DFT results

Q: What does HSE06 (relaxed in HSE06) give for substitutional N at the O site in a-InGaZnO with In:Ga:Zn = 1:3:2 (fourfold-coordinated O site, originally 1.85 Å from Ga, 2.06 and 2.12 Å from two In, 2.47 Å from Zn) (remark: a learned potential made the glass; not checked against measurements, and a related check on crystals missed; one site in one model)?
A: The U_eff is 0.69 eV.

Task: estimate the HISS result for substitutional N at the O site in a-InGaZnO with In:Ga:Zn = 3:1:1 (in place of an O atom that had three In nearest neighbors at 2.03, 2.06 and 2.09 Å) (remark: a learned potential made the glass; not checked against measurements, and a related check on crystals missed; a single hole may be bound too weakly; one site in one model).
Answer: U_eff 0.10 eV

Q: What does DD-PBE0 give for O_i in a-In-Zn-O (In:Zn = 1:3) (at a site where it rests at charge 0 as a peroxide ion, with O bonded to Zn at 1.94 Å, In at 2.17 Å, and O bonded to Zn at 1.98 Å, In at 2.24 Å, In at 2.63 Å) (remark: a learned potential made the glass; not checked against measurements, and a related check on crystals missed; a single hole may be bound too weakly; one site in one model; includes a lasting rearrangement of the glass)?
A: The U_eff is -0.88 eV.

Q: What does HISS give for substitutional N at the O site in a-InGaZnO with In:Ga:Zn = 1:1:4 (on a fourfold-coordinated O site with Zn (1.87, 1.92, 1.93 Å) and In (2.24 Å) neighbors in the pristine host) (remark: a learned potential made the glass; not checked against measurements, and a related check on crystals missed; a single hole may be bound too weakly; one site in one model)?
A: The U_eff is 0.11 eV.

Q: What does r2SCAN give for an O vacancy near the interface of m-HfO₂(001) on a-SiO₂ (distance from interface 1 into m-HfO₂: 2.5 Å, site bonded to 4 hafnium atoms) (remark: one site in one model; the same calculation in HSE06 missed its lab check)?
A: The defect effective U parameter centered on charge state +1 is -0.06 eV, the defect effective U parameter centered on charge state 0 is 1.51 eV and the defect effective U parameter centered on charge state -1 is 0.43 eV.

Task: estimate the HSE06 result for substitutional N at the O site in a-InGaZnO with In:Ga:Zn = 3:2:1 (threefold O site in the pristine host, with Ga at 1.84 Å and In at 2.08 and 2.11 Å) (remark: a learned potential made the glass; not checked against measurements, and a related check on crystals missed; a single hole may be bound too weakly; one site in one model).
Answer: U_eff 0.32 eV

Q: What does TASK give for a C vacancy near the interface of SiO2 on 4H-SiC(11-20) (on the 4H-SiC side, 3.8 Å from interface 2, site with 4 Si nearest neighbors) (remark: one site in one model; includes a wider rearrangement of the stack; the carrier is trapped on other atoms nearby; the same calculation in HSE06 missed its lab check)?
A: The defect effective U parameter centered on charge state -1 is -0.59 eV.

Q: What does HSE06 give for oxygen interstitial in low-density a-InGaZnO₄ with a density of 5.53 g cm⁻³ (site relaxing to an O–O peroxide dimer in the 0 charge state, with neighbors Ga at 1.87 Å and Zn at 1.95 Å on one end, two Zn at 1.96 and 2.19 Å on the other) (remark: a learned potential made the glass; not checked against measurements, and a related check on crystals missed; a single hole may be bound too weakly; one site in one model; includes a lasting rearrangement of the glass)?
A: The U_eff is 0.24 eV.

Task: estimate the HISS result for oxygen vacancy near the interface of silicon (001) with Si₂N₂O (distance to interface 2 = 2.8 Å, in a-Si₂N₂O, Si coordination number 2) (remark: one site in one model; the same calculation in HSE06 missed its lab check).
Answer: defect effective U parameter centered on charge state +1 -0.49 eV

Task: estimate the HSE06 (relaxed in HSE06) result for substitutional N at the O site in a-InGaZnO with In:Ga:Zn = 4:2:3 (original O-site coordination: 1 Zn + 3 In at 2.08, 2.11, 2.18 and 2.21 Å, respectively) (remark: a learned potential made the glass; not checked against measurements, and a related check on crystals missed; one site in one model).
Answer: U_eff 0.15 eV

Task: estimate the HSE06 result for substitutional N at the O site in a-InGaZnO with In:Ga:Zn = 2:3:1 (on a host O site, original nearest neighbours Ga (1.84 Å), Ga (1.85 Å) and In (2.16 Å)) (remark: a learned potential made the glass; not checked against measurements, and a related check on crystals missed; a single hole may be bound too weakly; one site in one model).
Answer: U_eff 0.92 eV

Task: estimate the r2SCAN result for near-interfacial O_i defect in an a-HfO₂/a-InGaZn₄O₇ stack (3.3 Å into the amorphous InGaZn4O7 from interface 1, bonded to 1 O + 2 Zn at charge 0, bonded to 1 Hf + 3 Zn at charge -2) (remark: one site in one model; includes a wider rearrangement of the stack; the defect moves or rebonds away from this site; not converged with the cell's size; its depth differs with its charge; the same calculation in HSE06 missed its lab check).
Answer: defect effective U parameter centered on charge state -1 -0.05 eV

Q: What does TASK give for O vacancy in the vicinity of the a-InGaZnO₄/a-SiO₂ interface (distance to interface 2 = 1.5 Å, in a-SiO₂, Si coordination number 2) (remark: one site in one model; includes a wider rearrangement of the stack; the carrier is trapped on other atoms nearby; a lower state of another sort isn't counted; not converged with the cell's size; the same calculation in HSE06 missed its lab check)?
A: The defect effective U parameter centered on charge state +1 is -2.02 eV.

Task: estimate the r2SCAN result for substitutional N at the O site in a-InGaZnO with In:Ga:Zn = 3:1:2 (at an O site originally bonded to Zn at 1.94 Å, Ga at 1.95 Å, Zn at 2.06 Å, In at 2.24 Å) (remark: a learned potential made the glass; not checked against measurements, and a related check on crystals missed; a single hole may be bound too weakly; one site in one model; may include the glass's own relaxation).
Answer: U_eff -0.36 eV

Task: estimate the HISS result for a Si DB with three O nearest neighbours near the Si(001)/SiO₂ interface (model #3) (within non-crystalline SiO₂, 3.6 Å from interface no. 2) (remark: one site in one model; the same calculation in HSE06 missed its lab check).
Answer: defect effective U parameter centered on charge state 0 1.99 eV

Q: What does HISS give for interstitial O in amorphous Ga-Zn oxide (Ga:Zn = 2:1) (at a site where it rests at charge 0 as a peroxide ion, with O bonded to Ga at 1.86 Å, Ga at 1.92 Å, and O bonded to Ga at 2.04 Å, Zn at 2.11 Å) (remark: a learned potential made the glass; not checked against measurements, and a related check on crystals missed; a single hole may be bound too weakly; one site in one model; a lower form of another sort isn't counted)?
A: The U_eff is -0.94 eV.

Q: What does HISS give for an O vacancy near the interface of amorphous Al2O3 on amorphous InGaZn4O7 (0.7 Å into the amorphous Al2O3 from interface 1, at a site bonded to 2 Al + 1 Zn) (remark: one site in one model; includes a wider rearrangement of the stack; not converged with the cell's size; a lower structure may be missing; the same calculation in HSE06 missed its lab check)?
A: The defect effective U parameter centered on charge state +1 is -1.49 eV.

Task: estimate the r2SCAN result for interstitial H near the interface of HfO2/SiO2 on Si0.5Ge0.5(001) strained to Si (6.7 Å into the Si0.5Ge0.5 from interface 1, the upper (001) face of Si0.5Ge0.5 against SiO2, bonded to 1 Ge + 1 Si at charge +1, bonded to 1 Si at charge -1) (remark: one site in one model; includes a wider rearrangement of the stack; its depth differs with its charge; the same calculation in HSE06 missed its lab check).
Answer: defect effective U parameter centered on charge state 0 -0.42 eV

Q: What does HSE06 give for a Si dangling bond (backed by three Si) near the interface of HfO2/SiO2 on Si(001) (model 2) (bottom interface Si(001)/SiO₂, no. 4, 0.6 Å on the Si side) (remark: one site in one model; this method failed its lab check)?
A: The defect effective U parameter centered on charge state 0 is 0.94 eV.

Task: estimate the DD-PBE0 result for the +2 charge state of the peroxide created when holes self-trap in amorphous 2:1:1 In-Ga-Zn oxide (on atoms near (within a few Å of) an O site of the highest valence state, which started with one Zn bond of 1.98 Å and In bonds of 2.15, 2.17 and 2.32 Å) (remark: a learned potential made the glass; not checked against measurements, and a related check on crystals missed; a single hole may be bound too weakly; one site in one model; a lower form of another sort isn't counted).
Answer: U_eff -1.22 eV

Q: What does HISS give for interstitial O in amorphous In-Ga-Zn oxide (In:Ga:Zn = 10:1:1) (at a site where it rests at charge 0 as a peroxide ion, with O bonded to Ga at 1.86 Å, In at 2.40 Å, and O bonded to Zn at 2.19 Å, In at 2.20 Å, In at 2.22 Å) (remark: a learned potential made the glass; not checked against measurements, and a related check on crystals missed; a single hole may be bound too weakly; one site in one model)?
A: The U_eff is 0.41 eV.

Task: estimate the HSE06 result for substitutional N on the O site in amorphous In-Zn-O (In:Zn = 1:1) (O site coordinated by two Zn (1.96, 2.22 Å) and two In (2.09, 2.14 Å) in the pristine host) (remark: a learned potential made the glass; not checked against measurements, and a related check on crystals missed; a single hole may be bound too weakly; one site in one model; includes a lasting rearrangement of the glass).
Answer: U_eff 0.07 eV

Task: estimate the r2SCAN result for interstitial H near the Al₂O₃/Al₀.₂₅Ga₀.₇₅N(0001) interface (1.2 Å into amorphous Al₂O₃ from interface 1, Ga face (0001) of Al₀.₂₅Ga₀.₇₅N against Al₂O₃, bonded to 1 O at charge +1 and to 1 Al at charge -1) (remark: one site in one model; the H stays a proton, with its electrons on the stack's own atoms; its depth differs with its charge; the same calculation in HSE06 missed its lab check).
Answer: defect effective U parameter centered on charge state 0 -1.00 eV

Task: estimate the DD-PBE0 result for N on O's site in amorphous In-Zn oxide (In:Zn = 5:1) (at an O site originally bonded to Zn at 1.86 Å, Zn at 1.98 Å, In at 2.04 Å) (remark: a learned potential made the glass; not checked against measurements, and a related check on crystals missed; a single hole may be bound too weakly; one site in one model).
Answer: U_eff 0.78 eV